First-principles data

crystal, symmetry, case, theory, remark, result
trigonal Cd2HgS2Se, P3m1, +1.6% (0001) biaxial strain, PET-OMAD-S (machine-learned potential), -, E(ε) − E(0) 3.620 meV atom⁻¹; mean biaxial stress (tension positive) 1.414 GPa
orthorhombic BaSrZr2O6, Amm2, uniaxial strain ε = -1.2% along [001], rigid-ion Morse (force field), doubtful, E(ε) − E(0) 1.517 meV atom⁻¹; uniaxial stress σ (positive in tension) -2.785 GPa
trigonal CdHgSSe, P3m1, -3% (0001) biaxial strain, WC, -, E(ε) − E(0) 14.53 meV atom⁻¹; mean biaxial stress (tension positive) -2.668 GPa
monoclinic BiSbSeTe2, Cm, "uniaxially strained by -2.4% along [100], zero transverse strain", r²SCAN+D3(BJ), -, E(ε) − E(0) 2.066 meV atom⁻¹; uniaxial stress σ (positive in tension) -0.878 GPa
L10 FeNi, P4/mmm, +1% (001) biaxial strain, EAM (force field), -, E(ε) − E(0) 0.982 meV atom⁻¹; mean biaxial stress (tension positive) 1.452 GPa
cubic CuAlCr4S8, F-43m, -2% (111) biaxial strain, PET-OMat-S (machine-learned potential), -, E(ε) − E(0) 7.613 meV atom⁻¹; mean biaxial stress (tension positive) -3.502 GPa
orthorhombic BaSrTiSnO6, Pmmm, +2.4% (100) biaxial strain, LDA, doubtful, E(ε) − E(0) 15.53 meV atom⁻¹
Cu2FeGeS4, I-42m, -1.6% uniaxial strain along [001], SevenNet-0 (machine-learned potential), not the ground state, E(ε) − E(0) 0.569 meV atom⁻¹; uniaxial stress σ (positive in tension) -0.594 GPa
GeSiN2O, Cc, "+1.5% biaxial strain in the (100) plane, other dimensions held", PBE, -, E(ε) − E(0) 4.384 meV atom⁻¹; mean biaxial stress (tension positive) 3.848 GPa
orthorhombic BiNbTe4, Imma, -0.5% (010) biaxial strain, r2SCAN, -, E(ε) − E(0) 0.263 meV atom⁻¹; mean biaxial stress (tension positive) -0.215 GPa
Mg3CdZn2O6, Cm, +1% biaxial strain in the (001) plane, SevenNet-0 (machine-learned potential), -, E(ε) − E(0) 1.168 meV atom⁻¹; mean biaxial stress (tension positive) 1.447 GPa
hexagonal SmCo2Al3, P6/mmm, +1.5% (0001) biaxial strain, PBEsol, doubtful: the reference from which the result counts may be unsound, E(ε) − E(0) 1.357 meV atom⁻¹
monoclinic InGaAs2, Cm, uniaxial strain ε = -2.4% along [100], PBE, -, E(ε) − E(0) 3.995 meV atom⁻¹; uniaxial stress σ (positive in tension) -1.956 GPa
orthorhombic GaAl3As4, Amm2, +2.4% (100) biaxial strain, PET-MAD-S 1.6 (machine-learned potential), -, E(ε) − E(0) 11.47 meV atom⁻¹; mean biaxial stress (tension positive) 3.276 GPa
ZrPtNi2Si4, Pm, +1.5% shear strain between [010] and [001], MACE-MPA-0 (machine-learned potential), -, E(ε) − E(0) 0.453 meV atom⁻¹; shearing stress (τ) 0.650 GPa
GeSe, -, "two-dimensional crystal, both in-plane lattice constants changed by +0.5%", r2SCAN, -, E(ε) − E(0) 0.102 meV atom⁻¹; average in-plane stress (tensile positive) 0.253 N/m